Simulation summary

| Formula | Space group | Theory | Average volume per atom [Å3/atom] |
|---|---|---|---|
| La₃O₇ | C2/m | r2SCAN | 16.4 |
| Hg₂Ir₄Sc₃ | I4/mmm | r2SCAN | 17.5 |
| AgMgGe22O46 | P-1 | r2SCANh | 9.7 |
| SmCaSi₂ | Pmmn | r2SCAN | 23.4 |
| Sr₃BN₃ | P4/mmm | r2SCAN | 17.6 |
| GeSb8Te | Cm | r2SCAN+D4 | 30.2 |
| IrY₃C | Cmcm | r2SCAN | 21.2 |
| MoTmO₄Cl | C2/m | r2SCAN | 16.6 |
| Pd₁₄IrGe₅Te₆ | Cm | r2SCAN | 19.4 |
| Na₃SbO₃ | I4̄3m | r2SCAN | 15.1 |
| In₁₆SbTe₇S₁₆ | Cmm2 | HSEsol | 31.3 |
| Al₂Ga₂SiSb₂Te | C2 | r2SCAN+rVV10 | 27.4 |